First-principles data

With MACE-MPA-0 (machine-learned potential), we obtain for ZrSiS in P4/nmm a G_Hill of 110.0 GPa, an E_Hill of 263.1 GPa, an elastic constant C11 of 287.0 GPa, an elastic constant C12 of 112.7 GPa, an elastic constant C13 of 63.84 GPa and an elastic constant C33 of 254.2 GPa.
With PET-OMat-S (machine-learned potential), we obtain for InGa5N6 in Cm (-1% biaxial strain in the (001) plane) an average volume per atom of 12.3 Å^3/atom.